DFT results

Task: estimate the GGA-PBEsol result for CaInAlCl4F2 [#5].
Answer: formation energy -2.22 eV/atom

Q: What does PET-OMAD-S (machine-learned potential) give for Ag2HgGeS2Te2 [#42]?
A: The formation energy is -0.11 eV/atom.

Q: What does WC give for Ag3TaSe2Te2 [#35] (remark: doubtful: it includes the strain energy of another functional's geometry)?
A: The formation energy is -0.27 eV/atom.

Task: estimate the vdW-DF-cx result for Sr2CuSn3 intermetallic [#8] (remark: doubtful: it includes the strain energy of another functional's geometry).
Answer: formation energy -0.51 eV/atom

Q: What does GGA-PBEsol give for LaYAgZn intermetallic [#216]?
A: The formation energy is -0.27 eV/atom.

Task: estimate the r2SCAN+D3(BJ)-ATM result for MgZnSb2O7 [#5].
Answer: formation energy -1.72 eV/atom

Q: What does GGA-PBEsol give for RuWCN [#31]?
A: The formation energy is 0.01 eV/atom.

Task: estimate the HSE06 result for the chromium lead sulfide CrPbS2 [#166].
Answer: formation energy -0.76 eV/atom

Task: estimate the vdW-DF3-opt2 result for Tl2PdCl3Br [Amm2].
Answer: formation energy -0.91 eV/atom

Q: What does MACE-MPA-0 (machine-learned potential) give for CaYCu4 intermetallic [#216]?
A: The formation energy is -0.12 eV/atom.

Q: What does optB86b-vdW give for the cadmium mercury telluride CdHg2Te3 [#36] (remark: doubtful: it includes the strain energy of another functional's geometry)?
A: The formation energy is -0.16 eV/atom.

Q: What does GGA-PBEsol give for Sc4Si3GeO14 [Pm]?
A: The formation energy is -3.02 eV/atom.

Task: estimate the LDA result for the strontium scandium niobium oxide Sr2ScNbO6 [#12] (remark: doubtful: it includes the strain energy of another functional's geometry).
Answer: formation energy -3.53 eV/atom

Task: estimate the BLYP result for TiIrCuAl intermetallic [#216].
Answer: formation energy -0.72 eV/atom

Task: estimate the GGA-PBEsol result for Ta2NbSiC4 [P3m1].
Answer: formation energy 0.06 eV/atom

Q: What does HSE06 give for ZnLa2 [Cmcm]?
A: The formation energy is -0.23 eV/atom.